Task: estimate the SG4 result for Na4BaAs2 (space group R-3m).
Answer: ΔH_f -0.54 eV atom⁻¹